Computed values

We ran harmonic transition-state theory on RPBE//rev-vdW-DF2 on SiH3CH3* → SiH2CH3* + H* on CoSi2(111), Si-terminated, 3.6 CO nm⁻² precoverage (A = 1.12 nm²) (remark: the reactant is unbound in this method, so this means little) and found that its 200 °C forward rate constant, log10(k/s⁻¹) is 5.3, its 300 °C forward rate constant, log10(k/s⁻¹) is 6.5 and its 400 °C forward rate constant, log10(k/s⁻¹) is 7.4.

We ran harmonic transition-state theory on optB88-vdW//rev-vdW-DF2 on the decomposition of surface-bound AlH2(CH3) to surface-bound AlH2 and CH3 on aluminum-terminated NiAl(100) (remark: the same calculation in rev-vdW-DF2 missed its lab check on barriers; no saddle was found on the path) and found that its 200 °C forward rate constant, log10(k/s⁻¹) is 5.9, its 300 °C forward rate constant, log10(k/s⁻¹) is 7.2, its 400 °C forward rate constant, log10(k/s⁻¹) is 8.0, its 300 °C reverse rate constant per site at unit coverages, log10(k/s⁻¹) is 5.9 and its log10 γ at 300 °C, γ = reaction probability per gas-surface collision is 0.0.

We ran harmonic transition-state theory on RPBE//rev-vdW-DF2 on the reaction Mo((CH3)3CN)2(N(CH3)2)2* + H* → Mo((CH3)3CN)2(N(CH3)2)* + HN(CH3)2* on Si-terminated Mo3Si(110) (remark: a lower path, on which other bonds change too, may exist) and found that its log10 of the forward rate coefficient in s⁻¹ per surface site at 200 °C, for unit coverages of the reactants is 6.3, its log10 of the forward rate coefficient in s⁻¹ per surface site at 300 °C, for unit coverages of the reactants is 7.8 and its log10 of the forward rate coefficient in s⁻¹ per surface site at 400 °C, for unit coverages of the reactants is 8.8.

We ran harmonic transition-state theory on rev-vdW-DF2 on the elementary step SiH2Cl2* → SiH2Cl* + Cl* on the Si termination of TaSi2(10-12) at 15.7 nm⁻² F precoverage (A = 1.53 nm²) (remark: this method missed its lab check on clean surfaces' barriers; the surface itself rearranges; the layer rearranges into a lower form than its reference; it may split as it lands; the layer has a lower arrangement that the search missed; counts from the reactant's rearranged layer; the top may be too high, as its layer is in a higher form than the reactant's; the search may have missed a lower arrangement of the layer; may include a further rebuilding of the surface) and found that its 200 °C forward rate constant, log10(k/s⁻¹) is -19.8, its 300 °C forward rate constant, log10(k/s⁻¹) is -14.3 and its 400 °C forward rate constant, log10(k/s⁻¹) is -10.4.

We ran harmonic transition-state theory on optB88-vdW//rev-vdW-DF2 on CH3CHC* → CH2CHC* + H* on Rh(100) (remark: the same calculation in rev-vdW-DF2 missed its lab check on barriers) and found that its 200 °C forward rate constant, log10(k/s⁻¹) is 7.3, its 300 °C forward rate constant, log10(k/s⁻¹) is 8.2, its 400 °C forward rate constant, log10(k/s⁻¹) is 8.8 and its 300 °C reverse rate constant per site at unit coverages, log10(k/s⁻¹) is 7.3.

We ran harmonic transition-state theory on RPBE//rev-vdW-DF2 on HCHO* decomposition to HCO* and H* on the (0001) face of ruthenium carrying 2.5 acetylacetonate groups per square nanometer (1.59 nm² cell, acac: acetylacetonate) and found that its 200 °C forward rate constant, log10(k/s⁻¹) is 10.2, its 300 °C forward rate constant, log10(k/s⁻¹) is 10.8 and its 400 °C forward rate constant, log10(k/s⁻¹) is 11.2.

When the decomposition of *Mo(C6H6)(CO)3 to *Mo(C6H6)(CO)2 and *CO on C6H6-modified Mo(110) (C6H6 coverage 1.7 nm⁻²) (A = 1.75 nm²) is calculated with harmonic transition-state theory on optB88-vdW//rev-vdW-DF2 (remark: the same calculation in rev-vdW-DF2 missed its lab check on clean surfaces' barriers; the barrier may be too high, as the path starts above the reactants' lowest state; may be too fast, as any rise to the separated fragments isn't counted), the 200 °C forward rate constant, log10(k/s⁻¹) is 5.7, the 300 °C forward rate constant, log10(k/s⁻¹) is 6.9, the 400 °C forward rate constant, log10(k/s⁻¹) is 7.8 and the base-10 logarithm of the reaction probability per incident gas molecule at 300 °C, if not blocked by the layer is 0.0.

When the elementary step SiH2Cl2* → SiH2Cl* + Cl* on the Si termination of NbSi2(10-12) at 6.5 nm⁻² Br precoverage (A = 1.53 nm²) is calculated with harmonic transition-state theory on r2SCAN+rVV10//rev-vdW-DF2 (remark: the same calculation in rev-vdW-DF2 missed its lab check on clean surfaces' barriers; the surface itself rearranges; an adsorbed state may be short-lived; the layer rearranges into a higher form than its reference, and a lower one may exist; only an estimate, as no saddle converged), the 200 °C forward rate constant, log10(k/s⁻¹) is -3.1, the 300 °C forward rate constant, log10(k/s⁻¹) is -0.7 and the 400 °C forward rate constant, log10(k/s⁻¹) is 1.0.

When the reaction Ru(acac)2(CO)2* → Ru(CH3C(O)CC(CH3)O)(acac)(CO)2* + H* on Al-terminated RuAl(100) precovered with 22.3 Ru per nm² (1.61 nm² cell, acac: acetylacetonate) is calculated with harmonic transition-state theory on RPBE//rev-vdW-DF2 (remark: the program warned about an electronic state; the search may have missed a lower arrangement of the layer; may be too fast, as any rise to the separated fragments isn't counted), the 200 °C forward rate constant, log10(k/s⁻¹) is 5.9, the 300 °C forward rate constant, log10(k/s⁻¹) is 7.2, the 400 °C forward rate constant, log10(k/s⁻¹) is 8.1 and the log10 γ at 300 °C, γ = reaction probability per gas-surface collision is -0.3.

We ran harmonic transition-state theory on optB88-vdW//rev-vdW-DF2 on the step CCCHCC* → CCHCC* + C* on θ-CuAl2(101) terminated by both Al and Cu (remark: the same calculation in rev-vdW-DF2 missed its lab check on barriers; the saddle has no imaginary mode on a rigid slab; the barrier may be too low, as DFT didn't follow the whole path) and found that its 200 °C forward rate constant, log10(k/s⁻¹) is -4.1, its 300 °C forward rate constant, log10(k/s⁻¹) is -1.1 and its 400 °C forward rate constant, log10(k/s⁻¹) is 1.0.

We ran harmonic transition-state theory on RPBE//rev-vdW-DF2 on the reaction Si2H6* → 2 SiH3* on Co/Si-terminated CoSi(100) precovered with 1.3 iPr-amd per nm² (1.56 nm² cell, iPr-amd: N,N'-diisopropylacetamidinate) (remark: it may split as it lands; the barrier may be too high, as the path starts above the reactants' lowest state) and found that its 200 °C forward rate constant, log10(k/s⁻¹) is 0.7, its 300 °C forward rate constant, log10(k/s⁻¹) is 2.8 and its 400 °C forward rate constant, log10(k/s⁻¹) is 4.3.

When the reaction Ir(C2H4)2(acac)* → Ir(CH3C(O)CC(CH3)O)(C2H4)2* + H* on Ir(111) precovered with 5.0 C2H5 per nm² (1.61 nm² cell, acac: acetylacetonate) is calculated with harmonic transition-state theory on optB88-vdW//rev-vdW-DF2 (remark: the same calculation in rev-vdW-DF2 missed its lab check on clean surfaces' barriers; the barrier may be far too high, as the top wasn't joined to the reactant; no saddle, as the path falls straight to the products; may be too fast, as any rise to the separated fragments isn't counted), the 200 °C forward rate constant, log10(k/s⁻¹) is -19.0, the 300 °C forward rate constant, log10(k/s⁻¹) is -14.0 and the 400 °C forward rate constant, log10(k/s⁻¹) is -10.5.